the reaction Al(C2H5)(acac)* → Al(C2H5)* + acac* on Al/Cu-terminated η2-CuAl(001) (axes b < c < a), acac: acetylacetonate; rev-vdW-DF2; dTS(Al-O), breaking bond: 3.10 Å; absolute value of the transition-state imaginary frequency, frozen slab: 49 cm^-1; ZPE(TS) − ZPE(reactant state): -0.03 eV